O vacancy with added Cl near the interface of amorphous SiO2 on β-Ga2O3(-201), 1.0 Å into β-Ga2O3 from interface 1 / HSE06 (remark: one site in one model; not checked against measurements) / passivation reaction energy (negative if exothermic) exchanging atoms with Cl2 molecules (Fermi level at mid-gap of β-Ga2O3): -2.26 eV / passivation reaction energy (negative if exothermic) from HCl, releasing 1/2 H2 (Fermi level at mid-gap of β-Ga2O3): -1.28 eV
amorphous Y2Si2O7, reaction Si-O + HF → Si-F + H-O of one molecule with one Si-O bond, mean over 2 typical bonds / PBE0-D3(BJ) on r2SCAN+rVV10 geometries (remark: the same calculation in r2SCAN+rVV10 missed its lab check on reaction energies; a learned potential made the glass; the search is unsure in glasses with a metal; many such bonds gave no path) / reaction energy (from the free gas and the empty glass, negative if favourable): 0.46 eV
V-substituted ZnO (P63mc, Zn-site dopant fraction 1.39%, dopant density 5.9×10²⁰ cm⁻³), periodically doped with neutral impurities, r2SCAN cell parameters from before doping, excluding SOC / LAK on r2SCAN geometries (remark: not checked against measurements) / shift on doping of the lowest level into which the valence band edge splits (majority spin): -0.286 eV / spectral weight of the lowest level into which the valence band edge splits (majority spin): 12 % / shift on doping of the second-lowest level into which the valence band edge splits (majority spin): 0.010 eV / spectral weight of the second-lowest level into which the valence band edge splits (majority spin): 82 %
clean Ru(0001), F atom (bonded to S; one of 2 alike) of intact adsorbed SF4, adsorbed at an areal density of 0.99/nm² / PBEsol ΔSCF on r2SCAN+rVV10 geometries (remark: not checked against measurements; at best metastable, as a reacted form is lower) / core-level F 1s binding-energy shift (relative to F bonded to S in gaseous SF4, F-S 1.56 Å, after adding the adsorbate-free surface's work function): -5.33 eV
YCoSi2 in Cmcm, (010) top surface, current in that plane and perpendicular to [001], single crystal with fully diffuse surfaces / r2SCAN + a Boltzmann size-effect model (remark: not checked against measurements; its bulk resistivity comes from a calculation that missed its lab check) / thin-film resistivity at 295 K (5 nm thick): 25.7 μΩ cm / thin-film resistivity at 295 K (10 nm thick): 22.7 μΩ cm / thin-film resistivity at 295 K (20 nm thick): 21.4 μΩ cm
gallium zinc oxide (amorphous, 2 Ga per 1 Zn), O atom (bonded to 1 Ga and 2 Zn at 1.80 to 1.96 Å), defect-free quenched configuration #5 / r2SCAN with semicore states (remark: such values missed their lab check; a learned potential made the glass) / quadrupole coupling C_Q of ¹⁷O: 4.86 MHz
Ir in Fm-3m, (650) surface, unreconstructed, vicinal to (110) / LDA on rescaled PBEsol geometries (remark: not checked against measurements) / work function: 5.3 eV [experiment: Ir (fcc, Fm-3m): work function = 5.27 eV (298 K)]
amorphous In-Ga-Zn oxide (In:Ga:Zn = 5:1:3), O atom (bonded to 2 In and 2 Zn; 4.00 Å from the defect) at interstitial H (charge -1; as H on metal; nearest metals In at 1.8 Å, In at 2.0 Å, Zn at 2.5 Å, Zn at 2.7 Å and In at 2.9 Å) / r²SCAN (remark: not checked against measurements; a learned potential made the glass; usually not the lowest form at this charge; without the cell's charged background, about 0.2 eV higher per unit of positive charge; with the core hole its sign may differ) / initial-state O 1s binding-energy shift (relative to its element's mean in the defect-free film): -0.23 eV / initial-state O 1s binding-energy shift (relative to the same atom without the defect): -0.21 eV
3C-SiC in F-43m, scandium-on-silicon substitution, spin-polarized, total moment 0 μB at charge state +1 and 1 μB at charge state 0 / DD-r2SCAN (remark: the spin is unsure; may be a broken-symmetry spin state; such values missed their lab check) / vertical emission energy if radiative (electron capture at charge +1): 1.93 eV / vertical photoionization energy (hole release from charge +1): 0.67 eV
amorphous In-Zn oxide (In:Zn = 1:3), O atom (bonded to 1 In and 3 Zn; 3.54 Å from the defect) at interstitial H (charge +1; as a hydroxyl; nearest metals Zn at 2.3 Å, In at 2.5 Å, In at 2.5 Å, In at 2.7 Å and In at 2.8 Å) / r²SCAN (remark: not checked against measurements; a learned potential made the glass; without the cell's charged background, about 0.2 eV higher per unit of positive charge; with the core hole its sign may differ) / initial-state O 1s binding-energy shift (relative to its element's mean in the defect-free film): 0.19 eV / initial-state O 1s binding-energy shift (relative to the same atom without the defect): 0.10 eV
rutile SnO2 in P4_2/mnm, iridium-on-tin substitution, charge +1, spin 1, about D2h symmetry, nucleus: O with 1 Ir at 1.94 Å and 2 Sn at 2.15 Å, 1.94 Å from the atom with the most spin, mean of 2 alike / r2SCAN on HSE06 geometries (remark: in a test radical the isotropic part was over 25% off the all-electron value) / isotropic ¹⁷O hyperfine coupling a: -9.68 MHz / axial ¹⁷O hyperfine coupling b (A∥ = a + 2b): -8.56 MHz
near-interface interstitial H atom in the Al2O3-on-In0.5Ga0.5As(110) stack, 6.0 Å into the amorphous Al2O3 from interface 2, the lower (110) face of In0.5Ga0.5As against Al2O3, bonded to 1 O at charge +1, bonded to 2 Al at charge -1, Fermi level at the VBM of In0.5Ga0.5As, against H2 molecules / r²SCAN (remark: one site in one model; not checked against measurements) / formation energy (charge +1): 0.41 eV
otherwise clean InP(111)A-2×2, reaction C2H5* → H* + C2H4(g) (β-hydride elimination; the group's β H atom goes to a surface P atom that is bonded to its site) at two bonded surface atoms (In-C2H5 and bare P), surface cell area 1.80 nm² / rev-vdW-DF2//r2SCAN+rVV10 (remark: not checked against measurements; its electronic state is in doubt) / reaction energy (to the separated products): 0.88 eV / reaction energy (to the adsorbed products, before desorption): 0.82 eV
indium gallium oxide (amorphous, 1 In per 5 Ga), Ga atom (bonded to 4 O; 3.08 Å from the defect) at an O vacancy (charge +2; the missing O was bonded to 4 Ga; nearest metals Ga at 2.1 Å, Ga at 2.3 Å, Ga at 2.4 Å, Ga at 2.7 Å and Ga at 3.1 Å) / r²SCAN (remark: such values missed their lab check; a learned potential made the glass; includes a lasting rearrangement of the glass) / quadrupole coupling C_Q of ⁷¹Ga: 17.1 MHz / field-gradient asymmetry η: 0.68
Mo–O bond cleavage in MoO2(OH)-OMoO2OH (a cluster model of MoO3) by H3PO4 in aqueous solution, 3 extra explicit H2O, [etchant] = 1 M, incoming ligand coordinates to the metal first / ωB97M-V/SMD//B3LYP-D4 (remark: this method missed its lab check; includes the metal's uptake of water; the metal may hold too few waters; forms with a further bridge, which can be much lower, were left out) / electronic energy of the first transition state relative to the separated reactants (Mo-O forms and H transfer): -52.1 kJ/mol / electronic energy of the intermediate relative to the separated reactants (with the bond whole and a new group other than water on the metal): -98.8 kJ/mol / electronic energy of the second transition state relative to the separated reactants (Mo-O breaks): -51.8 kJ/mol / electronic energy of the product complex relative to the separated reactants: -76.6 kJ/mol
AlV2C in P6_3/mmc, manganese interstitial defect / RPBE on r2SCAN geometries (remark: not checked against measurements) / solution energy (against bulk Mn): 3.21 eV
atomic hydrogen on the Ni-terminated (100) surface of δ-Ni2Si (lattice axes b < a < c), precovered with 5.7 I atoms per nm², 1.05 nm² surface supercell / RPBE//rev-vdW-DF2 (remark: the same calculation in rev-vdW-DF2 missed its lab check on clean surfaces) / formation energy (against H2(g)): 0.05 eV / change in adsorption energy from the clean surface (positive if weaker): 0.23 eV
reaction chd* → cyclo[CH2CHCHCHCHCH]* + H* on Rh(111) precovered with 3.0 CH2CHCH2 per nm², 1.01 nm² cell, chd: 1,3-cyclohexadiene / rev-vdW-DF2 (remark: this method missed its lab check on clean surfaces' barriers; the barrier may be too high, as the path starts above the reactants' lowest state; the layer rearranges into a higher form than its reference, and a lower one may exist; the clean surface's value is doubtful) / energy of the transition state less that on the clean surface, both relative to the gas: 1.15 eV
indium zinc oxide (amorphous, 1 In per 1 Zn), O atom (bonded to 4 Zn; 2.55 Å from the defect) at an O vacancy with one H 2.2 Å away (charge -1; as H on metal; the missing O was bonded to 2 In and 1 Zn; the metals nearest to the vacant site are Zn at 1.7 Å, In at 1.7 Å, In at 1.9 Å, Zn at 3.1 Å and Zn at 3.5 Å) / r²SCAN (remark: such values missed their lab check; a learned potential made the glass; it may ionize in a larger cell; metals trap two of the electrons, and in HSE06 such forms are almost never as stable as charge +1) / quadrupole coupling C_Q of ¹⁷O: -1.11 MHz / field-gradient asymmetry η: 0.67
initially bare GaAs(110) surface at HCl coverage of 0.7 nm⁻², surface unit cell of 1.35 nm² / r2SCAN+rVV10 (remark: this method missed its lab check on level shifts) / highest occupied level of the slab's upper half (relative to vacuum): -5.41 eV / lowest unoccupied level of the slab's upper half (relative to vacuum): -4.26 eV
clean TiN(100) surface after addition of 11.2 H/nm², recoil ejection of NH3 from the surface, COM kick to NH3 along the outward normal, E_recoil = 1.129 eV, 1 N-Ti bond to slab, group's N at depth 0.49 Å from topmost atom, A_cell = 0.71 nm², T = 0 K, one run / r2SCAN molecular dynamics (remark: may be off, as the trajectory didn't conserve energy well) / rise of the NH3 (at 16.3 fs): 0.54 Å / rise of the NH3 (at 34.3 fs): 1.00 Å / rise of the NH3 (at 61.3 fs): 1.52 Å / rise of the NH3 (at 92.8 fs): 2.02 Å / rise of the NH3 (at 127.3 fs): 2.52 Å
interstitial La atom in densified a-SiO2, charge state 0, ground-state site in each structural model, averaged over models / DD-PBE0 on r2SCAN geometries (remark: not checked against measurements; the glass is a bond-switching model; charge or spin leaves the guest in some cells) / solution energy (against a free La atom): -3.37 eV
(110) SrTiO3/SrHfO3 perovskite SL, (2,2) stacking, σ = 0, Pc, pseudocubic setting, a ≤ b / PBEsol on r2SCAN+rVV10 geometries (remark: not checked against measurements) / mean Born effective charge of Sr along a: 2.52 e / mean Born effective charge of Sr along b: 2.52 e / mean Born effective charge of Sr along c: 2.53 e / mean Born effective charge of Ti along a: 6.26 e / mean Born effective charge of Ti along b: 6.26 e / mean Born effective charge of Ti along c: 5.60 e
hafnon (HfSiO4), fluorine-on-oxygen substitution next to a nitrogen-on-oxygen substitution, charge state 0 / r²SCAN / Bader charge of Hf (one atom 3.3 Å from the defect's centre): 2.69 e / Bader charge of Hf (one atom 3.4 Å from the defect's centre): 2.73 e / Bader charge of O (mean over 2 atoms 3.8 Å from the defect's centre): -1.48 e / Bader charge of O (mean over 2 atoms 3.9 Å from the defect's centre): -1.48 e / Bader charge of Si (one atom 4.7 Å from the defect's centre): 3.18 e / Bader charge of Si (one atom 4.9 Å from the defect's centre): 3.19 e
amorphous In-Zn oxide (In:Zn = 1:2), O atom (of a hydroxyl; neighbours Zn at 1.97 Å (which has 4 O), Zn at 2.02 Å (4 O), Zn at 2.14 Å (4 O); H at 0.969 Å; 0.97 Å from the defect) at interstitial H (charge -1; as a hydroxyl; nearest metals Zn at 2.5 Å, Zn at 2.6 Å, Zn at 2.7 Å, Zn at 2.8 Å and Zn at 2.9 Å) / r2SCAN ΔSCF (remark: a learned potential made the glass; it may ionize in a larger cell; metals trap two of the electrons, and in HSE06 such forms are almost never as stable as charge +1; includes a lasting rearrangement of the glass; without the cell's charged background, about 0.2 eV higher per unit of positive charge) / core-level O 1s binding-energy shift (relative to its element's mean in the defect-free film): 1.72 eV
Ge, lithium on a lattice site, μ_i = μ_i(pure element) for every species / HSE06 (remark: an unsure finite-size correction; not checked against measurements) / formation energy with Fermi level in mid gap: 1.91 eV / most stable charge with Fermi level in mid gap: -1 e / formation energy with Fermi level at valence band top (charge -1): 2.29 eV / formation energy with Fermi level at valence band top (charge -2): 2.68 eV / formation energy with Fermi level at valence band top (charge -3): 3.29 eV
Zr(N(CH3)2)3Cp adsorbed on Al-terminated D023-ZrAl3(110) / rev-vdW-DF2 / zero-point energy change on adsorption: 0.09 eV / net Bader charge on the adsorbate: -0.47 e / work function change on adsorption (one adsorbate per 2.45 nm²): -0.92 eV / highest harmonic wavenumber of the adsorbate: 3160 cm-1
ordered Hf0.5Zr0.5O2 in Pc, gallium-on-hafnium substitution next to an yttrium-on-zirconium substitution, ordered alloy, lowest-energy configuration for each charge state / r²SCAN (remark: the pair may not be bound; not checked against measurements) / lowest principal value of the elastic dipole (positive if it expands the crystal) (charge -2, Fermi level at the valence band top): 4.5 eV / middle principal value of the elastic dipole (positive if it expands the crystal) (charge -2, Fermi level at the valence band top): 7.4 eV / highest principal value of the elastic dipole (positive if it expands the crystal) (charge -2, Fermi level at the valence band top): 15.8 eV
Al7BN8 in Cm, barium-on-aluminum substitution, chemically ordered alloy, 4b site, 4 N neighbors, mean bond length 1.90 Å / HSE06 (remark: the host's gap may be too narrow; not checked against measurements) / transition level above valence band (+3/+2): 0.60 eV / transition level below conduction band (+3/+2): 4.44 eV / transition level above valence band (+2/0): 1.35 eV / transition level below conduction band (+2/0): 3.69 eV
α-cristobalite SiO2(101) surface with 4.9 single silanol groups per nm², band of the O-H stretch of OH bonded to Ru and Si (one mode per cell) at the reacting site after the step O-Ru(C5H5)* + H2O → O-Ru(OH)* + CpH (earlier: RuCp2 binds at O-H and loses Cp as CpH), 1.6 nm² supercell / r2SCAN+rVV10 (remark: the product may have lower forms) / mean length of the stretching bonds: 0.969 Å / Cartesian force constant between the bond's two atoms (along the bond): 46.4 eV/Å²
amorphous In-Ga-Zn oxide (In:Ga:Zn = 1:3:2), Ga atom (neighbours O at 1.91, 1.91, 1.99, 2.06 and 2.12 Å; H at 1.88 Å; nearest metal Zn at 2.86 Å; 1.88 Å from the defect) at interstitial H (charge -1; as H on metal; nearest metals In at 1.9 Å, Ga at 1.9 Å, Zn at 2.0 Å, Ga at 3.1 Å and Ga at 3.3 Å) / r²SCAN (remark: such values missed their lab check; a learned potential made the glass; usually not the lowest form at this charge; the sign means little, as η is near 1) / quadrupole coupling C_Q of ⁷¹Ga: 15.7 MHz / field-gradient asymmetry η: 0.98
non-crystalline InGaZnO4, Zn atom (bonded to 5 O; 3.08 Å from the defect) at an O vacancy with one H 2.3 Å away (charge +1; as H on metal; the missing O was bonded to 1 In, 1 Ga and 2 Zn; the metals nearest to the vacant site are Ga at 2.0 Å, Zn at 2.2 Å, Zn at 2.4 Å, In at 3.0 Å and Ga at 3.1 Å) / r²SCAN (remark: such values missed their lab check; a learned potential made the glass; the sign means little, as η is near 1) / quadrupole coupling C_Q of ⁶⁷Zn: -14.3 MHz / field-gradient asymmetry η: 0.99